MgMoF6 [R-3] by r2SCAN with the gap of HSE06, with independent particles => 248 nm k value of the film 0.00, Re(ñ) of the film at 248 nm 1.61
orthorhombic Rb2Se5 [P212121] by a fit to the RPA's screening (on r2SCAN's bands) => inverse range of the dielectric screening 1.14 Å⁻¹
ReRu3 [P63/mmc] by r²SCAN => formation enthalpy -0.09 eV/atom
tetragonal KCuO [I4/mmm] by r²SCAN => high-frequency dielectric constant 3.68, frequency of the lowest Γ-point optical mode 61 cm-1, highest Γ-point phonon frequency including LO–TO splitting 637 cm-1, lowest polar transverse optical phonon frequency ωTO 114 cm-1, birefringence Δn at zero frequency 0.278
Tc2RuAl2B2 [Cmmm], spin-orbit: if heavy by isotropic Eliashberg theory in r2SCAN => isotropic Migdal–Eliashberg critical temperature 0.1 K
hexagonal MoRu7 [P-6m2] by r²SCAN => ρ 12.15 g/cc, decomposition energy (negative if stable) -11 meV/atom, cohesive energy (E_coh) 6.25 eV/atom, density of states at the Fermi level 0.75 per eV per atom
orthorhombic Pb3SnTe4 [Cmmm] by HSE => calculated direct gap Eg^dir 0.69 eV
orthorhombic CuHg2Te3 [Imm2] by r2SCAN+rVV10 => ρ 7.63 g/cc, decomposition energy (negative if stable) 20 meV/atom, cohesive energy (E_coh) 2.28 eV/atom, density of states at the Fermi level 0.44 per eV per atom